First-principles data

r2SCAN meta-GGA run on ZrMnSi (#62), (210) facet (remark: on (210), with the saddle 0.02 eV below the gas) finished: barrier to splitting gaseous NH3 in r2SCAN = 0.00 eV